DFT results

4H-SiC, vanadium-on-Si substitution, 4H polytype, quasi-cubic Si site, q = -1, spin moment 2 μ_B by HSE06 (partly with r²SCAN force constants) + T-matrix (remark: not checked against measurements; the defect's scattering is probably a little low; a charged defect's resonance can depend on the cell's size; leaves out scattering by the defect's spin or reorientation; from a small supercell, whose images affect the defect strongly) → lowest phonon scattering resonance frequency (sharp or broad) from phase-shift analysis 5.4 THz
C (Fd-3m), Y on C's site, neutral, 1 unpaired electron by PBEsol (partly with r²SCAN force constants) + T-matrix (remark: not checked against measurements; leaves out scattering by the defect's spin or reorientation; from a small supercell, whose images affect the defect strongly; rough, as an atom is too loosely held to be harmonic; rough, as its distortion may be an artifact of one k-point) → lowest phonon scattering resonance frequency (sharp or broad) from phase-shift analysis 1.5 THz
rhombohedral GaInZnO4 (No. 160), B-on-In substitution, ordered approximant, uncharged defect, boron relaxed out of the substitutional site, much like a close vacancy–interstitial pair by r²SCAN + T-matrix (remark: not checked against measurements; the real, disordered material conducts heat much less well) → lowest phonon scattering resonance frequency (sharp or broad) from phase-shift analysis 2.4 THz
zinc-blende BP (F-43m), As on B's site, charge +1, 1 unpaired electron by HSE06 (partly with r²SCAN force constants) + T-matrix (remark: not checked against measurements; leaves out scattering by the defect's spin or reorientation; from a small supercell, whose images affect the defect strongly) → lowest phonon scattering resonance frequency (sharp or broad) from phase-shift analysis 4.1 THz